Calculated properties

## α-cristobalite SiO2(101) surface with 4.9 single silanol groups per nm², band of the antisymmetric Mo-Cl stretch of Cl bonded to Mo (one mode per cell) at the reacting site before the step O-MoCl4* + H2S → O-MoCl3(SH)* + HCl (earlier: MoCl5 binds at O-H and loses Cl as HCl), 1.6 nm² cell
rev-vdW-DF2 results
remark: not checked against measurements
absolute IR intensity A per cell (E-field perpendicular to the surface): 2.0 km/mol